Compound, Symmetry, Theory, Result
lithium vanadium fluoride LiVF₆, C2/m, r2SCAN, calculated least direct gap 3.43 eV
Sr2YS3, Fddd, r2SCAN+rVV10, volume 25 Å³ per atom
calcium zinc gallium silicide Ca₂Zn₄Ga₃Si, P4̄m2, r2SCAN, mean Bader basin volume (Ca) 14.2 Å³; mean Bader basin volume (Zn) 18.0 Å³; mean Bader basin volume (Ga) 21.0 Å³; mean Bader basin volume (Si) 21.8 Å³
gallium antimonide, P4₂/mnm, r2SCAN+rVV10, quadrupole coupling size (Sb) 19.5 MHz; highest NQR line (Sb) 5.85 MHz